Computed values

the reaction Mo(N(CH3)2)4* → Mo(N(CH3)2)3* + N(CH3)2* on Mo(110) precovered with 3.4 C2H5 per nm² (1.75 nm² surface supercell) was studied in RPBE//rev-vdW-DF2 (remark: the reactant is unbound in this method, so this means little), where its energy barrier for the surface reaction from the adsorbed initial state equals 0.56 eV.